Formula	System	Theory	Remark	Result
N2H4(ads) → 2 NH2(ads) on Ru(0001)	-	harmonic transition-state theory on RPBE//rev-vdW-DF2	-	log₁₀ of the forward rate constant kf (s⁻¹) at 200 °C 10.7; log₁₀ of the forward rate constant kf (s⁻¹) at 300 °C 11.1; log₁₀ of the forward rate constant kf (s⁻¹) at 400 °C 11.4; lg(k_rev/s⁻¹) at 300 °C, site-normalised, unit coverages -3.5; log₁₀ of the surface reaction probability per collision from the gas phase at 300 °C -0.2
formation of CH3CHC* and an adsorbed hydrogen atom from CH3CH2C* on silicon-terminated C49-type TiSi2(021) (Miller indices for a < c < b)	-	harmonic transition-state theory on optB88-vdW//rev-vdW-DF2	the same calculation in rev-vdW-DF2 missed its lab check on barriers	log₁₀ of the forward rate constant kf (s⁻¹) at 200 °C 2.2; log₁₀ of the forward rate constant kf (s⁻¹) at 300 °C 4.0; log₁₀ of the forward rate constant kf (s⁻¹) at 400 °C 5.2; lg(k_rev/s⁻¹) at 300 °C, site-normalised, unit coverages 6.2
reaction SiHOC(CH3)(CHC(CH3)(O))* → acac* + SiH* on Ni/Si-terminated NiSi(010) (axes b < a < c)	acac: acetylacetonate	harmonic transition-state theory on RPBE//rev-vdW-DF2	-	log₁₀ of the forward rate constant kf (s⁻¹) at 200 °C 12.1; log₁₀ of the forward rate constant kf (s⁻¹) at 300 °C 12.2; log₁₀ of the forward rate constant kf (s⁻¹) at 400 °C 12.2; lg(k_rev/s⁻¹) at 300 °C, site-normalised, unit coverages 6.5
surface reaction Al(CH3)3F* + TiF3* → Al(CH3)2F* + Ti(CH3)F3* on the Al-terminated γ-TiAl(110) surface	-	harmonic transition-state theory on r²SCAN+rVV10//rev-vdW-DF2	the same calculation in rev-vdW-DF2 missed its lab check on barriers; the energy of spin polarization is rev-vdW-DF2's; a lower minimum lies just before the saddle; the slab's lower magnetic state isn't used	log10 of the forward rate constant in site⁻¹ s⁻¹ at 200 °C and unit coverages 7.8; log10 of the forward rate constant in site⁻¹ s⁻¹ at 300 °C and unit coverages 8.7; log10 of the forward rate constant in site⁻¹ s⁻¹ at 400 °C and unit coverages 9.3